[PW6B95-D3(BJ)//ωB97X-D3(BJ)] exchange reaction SiHCl3(g) + Zn(C2H5)2(g) → SiHCl2CH2CH3(g) + Zn(C2H5)Cl(g) (remark: not checked against measurements): 298 K activation enthalpy for the singlet channel measured from the separated-reactant asymptote = 57.6 kJ mol⁻¹
[PBE0-D3(BJ)/SMD//B3LYP-D4 with no outer waters] the aqueous conversion of [LaCl(OH)(H2O)7]⁺ (capped square antiprismatic, singlet) to [LaCl(OH)(H2O)5]⁺ (pentagonal bipyramidal, singlet), balanced by liquid water (remark: not checked against measurements): ΔG°(25 °C) = -14.4 kJ mol⁻¹
[r2SCAN-D4//ωB97X-D3(BJ)] gaseous SiF2(OiPr), name: difluoro(isopropoxo)silicon (remark: not checked against measurements): vertical ionization potential = 9.14 eV, adiabatic IE = 7.66 eV, electron affinity (vertical) = 0.96 eV, adiabatic electron affinity EA_ad = 1.82 eV, vertical photodetachment energy of the anion = 2.71 eV
[rev-vdW-DF2 on r2SCAN+rVV10 geometries] one Cu atom on free-standing monolayer 1H-MoSe2 with one Mo vacancy (remark: the same calculation in r2SCAN+rVV10 missed its lab check): E_bind at the most favourable binding site, free-atom reference, positive when bound = 4.52 eV, energy at the penetration transition state, referenced to the free atom = -4.45 eV, energy at the most stable site relative to an adatom on the pristine sheet = -3.30 eV, transition-state energy for passing through the sheet, relative to an adatom on the pristine sheet = -3.22 eV
[scalar-relativistic PBE0] isolated neutral N–Ag diatomic system, lowest electronic state obtained, classical binary collision, repulsive part of the potential only, energy in the centre-of-mass frame (remark: not checked against measurements): transport cross-section σtr at E = 100 eV = 2.60 Å², transport cross-section σtr at E = 300 eV = 1.54 Å², transport cross-section σtr at E = 1000 eV = 0.784 Å², transport cross-section σtr at E = 3000 eV = 0.351 Å²
[rev-vdW-DF2] the reaction Co(iPr-amd)2(g) + AlH(CH3)2(g) → CoAl(s) + 2 CH3CN(g) + 5 C2H4(g) + 2 HCN(g) + 5/2 H2(g) + 2 CH4(g), iPr-amd: N,N'-diisopropylacetamidinate (remark: this method missed its lab check, putting depositions too far uphill): reaction energy from total electronic energies = 6.74 eV, Gibbs free energy change at 200 °C for gaseous reactants and products each at 1 bar = -2.61 eV, Gibbs free energy change at 300 °C for gaseous reactants and products each at 1 bar = -4.30 eV, Gibbs free energy change at 400 °C for gaseous reactants and products each at 1 bar = -5.98 eV
[HSE06 on r2SCAN+rVV10 geometries] freestanding (112)-oriented tetragonal HfO2 (P42/nmc) thin film with a thickness of 8 cation layers, indexing cell: 3.6 × 3.6 × 5.2 Å, adsorbates: none (remark: not checked against measurements; it may have no barrier to the lower form; only metastable): surface energy γ (mean of both faces) = 1.69 J/m^2, ΔE_tot w.r.t. the bulk P21/c phase = 633.4 meV per cation, magnitude of the vacuum potential step across the slab = 0.03 eV
[ωB97M-V/SMD//B3LYP-D4] H3O⁺-assisted cleavage of the Si-Si bond in the silicon model cluster SiH2(SiH3)-SiH3 by HF in water, 3 extra explicit H2O, [preassociated etchant] = 1 M, direct route, no adduct (remark: this method missed its lab check): gas-phase electronic contribution to the activation free energy at 25 °C = 169.0 kJ mol⁻¹, implicit solvation term in ΔG‡ (25 °C) = -91.4 kJ mol⁻¹, contribution of the zero-point energy change to the free energy of activation at 25 °C = 7.8 kJ mol⁻¹, thermal enthalpy part of the Gibbs energy barrier at 25 °C = 0.3 kJ mol⁻¹, entropic contribution (−TΔS‡) to the Gibbs free energy of activation at 25 °C = 51.5 kJ mol⁻¹
[optB88-vdW//rev-vdW-DF2] dissociation of adsorbed CH3CH2CH2CH3 into adsorbed CH3CH2CH2CH2 and adsorbed H on the Ru/Si-terminated (110) surface of CsCl-type RuSi (remark: the same calculation in rev-vdW-DF2 missed its lab check): energy barrier for the surface reaction from the adsorbed initial state = 1.14 eV, saddle-point energy with respect to the gaseous reactant = 0.61 eV
[ωB97M-V//ωB97X-D3(BJ)] gaseous ZnCl2(NMe3), name: dichloro(trimethylamine)zinc: energy of the optimised cation (weakly bound fragments) relative to the cation at the neutral geometry = -1.59 eV
[rev-vdW-DF2] further Cl atom added to Rh(111) with an existing Cl coverage of 6.0 atoms nm⁻², in-plane cell area 1.01 nm²: net QTAIM charge on the adsorbate = -0.36 e, Δφ on adsorption = 0.20 eV, maximum harmonic vibrational wavenumber of the adsorbate = 248 cm⁻¹
[scalar-relativistic r2SCAN] isolated neutral He–Sc diatomic system, lowest-lying electronic state obtained: energy of the HOMO with the atoms 1.2 Å apart = -3.78 eV, energy of the HOMO with the atoms 1.3 Å apart = -3.69 eV, energy of the HOMO with the atoms 1.4 Å apart = -3.60 eV, energy of the HOMO with the atoms 1.5 Å apart = -3.54 eV, energy of the HOMO with the atoms 1.6 Å apart = -3.50 eV, energy of the HOMO with the atoms 1.8 Å apart = -3.47 eV
[PBE0-D3(BJ)//ωB97X-D3(BJ)] the gas-phase dissociation CFClBrI → CFClBr + I (remark: not checked against measurements): bond dissociation energy at 0 K = 1.78 eV
[PBE0-D3(BJ)] the gas-phase reaction Sn(OSiMe3)4 → Sn(OSiMe3)3 + OSiMe3 (remark: not checked against measurements): DH_298 (bond dissociation enthalpy) = 384.5 kJ mol⁻¹, entropy of reaction, ΔS_rxn (T = 298 K, P = 1 bar) = 195 J/(mol K)
[HSE] α-quartz SiO2, complex of a carbon-on-oxygen substitution and a boron-on-silicon substitution, energetically preferred configuration in each charge state (remark: not checked against measurements): formation energy change ΔE_form at the VBM for defect charge +1 and a -1.5% hydrostatic change in cell volume = -70 meV, formation energy change ΔE_form at the VBM for defect charge +1 and a +1.5% hydrostatic change in cell volume = 85 meV, formation energy at -2% (001) biaxial strain relative to the unstrained crystal, charge state +1, Fermi level at the valence band maximum = -347 meV, formation energy at +2% (001) biaxial strain relative to the unstrained crystal, charge state +1, Fermi level at the valence band maximum = 434 meV, strain-induced shift in formation energy for the lowest-energy defect orientation, uniaxial stress along [100], -1% strain, q = +1, EF = E_VBM = -172 meV, strain-induced shift in formation energy for the lowest-energy defect orientation, uniaxial stress along [100], +1% strain, q = +1, EF = E_VBM = 54 meV
[r2SCAN+rVV10 with PBEsol's Born charges and ε∞] RP Sr4Ti3O10, (001) film clamped to the lattice of SrMoO3, space group Aea2, the ideal Ruddlesden-Popper cell's axes a ≤ b, single domain at 0 K and fixed strain (remark: this method missed its lab check; the cell is polar, so this may be a frozen ferroelectric's response; its symmetry isn't settled): mean zero-frequency dielectric permittivity ε(0) = 88.5, out-of-plane static dielectric constant = 30.3, static k-value in the a direction = 118, zero-frequency dielectric constant for E ∥ b = 118, c-axis static dielectric constant = 30.3
[r²SCAN] amorphous In-Zn-O with In:Zn = 1:3, Zn atom (bonded to 4 O; 3.86 Å from the defect) at interstitial H (charge -1; as a hydroxyl; nearest metals Zn at 2.4 Å, Zn at 2.5 Å, Zn at 2.6 Å, Zn at 2.6 Å and Zn at 2.7 Å) (remark: not checked against measurements; a learned potential made the glass; it may ionize in a larger cell; metals trap two of the electrons, and in HSE06 such forms are almost never as stable as charge +1; without the cell's charged background, about 0.2 eV higher per unit of positive charge; with the core hole its sign may differ): Zn 1s BE shift (initial state only) vs. mean Zn BE of the defect-free film = 0.20 eV, initial-state Zn 1s core-level shift (CLS) from the same atom's binding energy in the pristine structure = -0.04 eV
[r²SCAN] amorphous InGaZnO4 with a low mass density of 5.53 g cm⁻³, Zn atom (neighbours O at 1.92, 2.03 and 2.06 Å; H at 1.66 Å; nearest metal Ga at 2.94 Å; 1.66 Å from the defect) at an O vacancy holding one H (charge +1; as H on metal; the missing O was bonded to 1 Ga and 2 Zn; nearest metals Ga at 1.7 Å, Zn at 2.0 Å, Ga at 3.0 Å, Zn at 3.1 Å and Ga at 3.7 Å) (remark: not checked against measurements; a learned potential made the glass; without the cell's charged background, about 0.2 eV higher per unit of positive charge; with the core hole its sign may differ): Zn 1s BE shift (initial state only) vs. mean Zn BE of the defect-free film = 1.12 eV, initial-state Zn 1s core-level shift (CLS) from the same atom's binding energy in the pristine structure = 0.85 eV
[r2SCAN ΔSCF on r2SCAN+rVV10 geometries] clean Si-Co-Si trilayer-terminated CoSi2(111), surface Si atom (bonded to 3 Co and 3 Si, and to F of the adsorbate; level with the adsorbate-free surface's top heavy atom) beside reacted BF3 (split into BF2 (on Co) and F (on Si)), surface concentration Γ = 0.91 nm⁻² (remark: its lab check passed, but had no case like this; other products may be lower): BE(Si 2p3/2) relative to the Fermi edge with single-line experimental calibration = 99.72 eV, Si 2p3/2 binding energy shift relative to the substrate peak = 0.33 eV, Si 2p3/2 BE shift from the substrate line (initial-state part only) = 0.20 eV, final-state (screening) contribution to the Si 2p3/2 binding energy shift from the substrate line = 0.13 eV
[DFT-LDA] stack of MoS2, WS2 and WS2 (bottom to top) in AbA BcB CaC stacking, stacking written from the bottom layer up, anion sites capitalized, lattice mismatch fully accommodated by strain (remark: not checked against measurements): van der Waals gap between the facing atomic planes of layers 1 and 2 from the bottom = 2.918 angstrom, van der Waals gap between the facing atomic planes of layers 2 and 3 from the bottom = 2.939 angstrom
[PBE0-D3(BJ)//ωB97X-D3(BJ)] dissociative electron attachment to gas-phase CF3OCH3 producing CF3⁻ and OCH3, parent molecule: methyl trifluoromethyl ether (remark: not checked against measurements): reaction threshold energy from thermochemistry at 0 K = 2.71 eV
[PBE0-D3(BJ)//ωB97X-D3(BJ)] dissociative ionization of gas-phase COS by electron impact to give CO⁺ + S + 2e⁻ (remark: not checked against measurements): reaction threshold energy from thermochemistry at 0 K = 17.47 eV
[rev-vdW-DF2] H elimination from cyclo[CH2CH2CHCHCH2CHCHCH]* to give cyclo[CH2CHCHCHCH2CHCHCH]* + H* on the Si-terminated (011) face of PtSi (b < a < c): length of the breaking C-H bond in the transition state = 1.44 angstrom, modulus of the imaginary harmonic frequency of the transition structure on a rigid slab = 577 cm⁻¹, net Bader charge of the adsorbate at the transition state = -0.79 e, ΔZPE‡ (forward) = -0.19 eV
[PBEsol + defect scattering theory] tetragonal Al3Nb [I4/mmm], oxygen in an interstitial position, Strukturbericht D0_22 (remark: not checked against measurements; only the initial slope, as a whole at.% may add far less): direction-averaged residual resistivity per atomic percent in the dilute limit = 21.1 μΩ cm per at.%